LAK + Landauer transport run on Cl at the Σ7(321)[1̄11] symmetric tilt GB in fcc Cu, on Cu sites, solute coverage 4.18 atoms/nm² (remark: the same calculation in r2SCAN missed its lab check on pure metals' clean boundaries; the solute changed the boundary's structure; may not be converged) finished: specific resistance added to the clean boundary's = 0.944 fΩ m², specific resistance = 1.11 fΩ m², mean electron reflection probability = 55.8 %, Landauer conductance per area = 0.5044 ×10¹⁵ S/m²
LAK + Landauer transport run on S at the [11̄0]-tilt Σ3 (112) coherent twin boundary in body-centered cubic Mo, on Mo sites, solute coverage 1.37 atoms/nm² (remark: the same calculation in r2SCAN missed its lab check on pure metals' clean boundaries; may not be converged) finished: specific resistance added to the clean boundary's = 0.138 fΩ m², specific resistance = 0.815 fΩ m², mean electron reflection probability = 48.4 %, Landauer conductance per area = 0.5945 ×10¹⁵ S/m²
LAK + Landauer transport run on interstitial C at the (10 9̄ 1̄ 7)/(5 1̄1 6 7) asymmetric grain boundary (22°) of hcp Ru, MLIP stability rank 85/101 (rank 1 most stable), solute coverage 0.84 atoms/nm² (remark: the same calculation in r2SCAN missed its lab check on pure metals' clean boundaries) finished: specific resistance added to the clean boundary's = 0.048 fΩ m², specific resistance = 0.712 fΩ m², mean electron reflection probability (incident from the (10 -9 -1 7) grain) = 52.6 %, mean electron reflection probability (incident from the (5 -11 6 7) grain) = 53.7 %, Landauer conductance per area = 0.7460 ×10¹⁵ S/m²